{"compound": "cubic HfN(100)/orthorhombic CrB(010)", "method": "r²SCAN+rVV10", "separation work [J/m2]": 3.19, "minimum interfacial distance [angstrom]": 2.13, "contact potential difference [eV]": -2.06}
{"compound": "Pm-3m HfIr3(110) on Cmcm TaB(010)", "method": "r²SCAN+rVV10", "separation work [J/m2]": 5.91, "minimum interfacial distance [angstrom]": 2.38, "contact potential difference [eV]": 0.37}